Calculated properties

Compound  Space group  Method  Bulk modulus B [GPa]
Y-Th-Ni compound Y₂ThNi₂  C2/m  r2SCAN  65
L12 Pd₃Ag  -  r2SCAN  159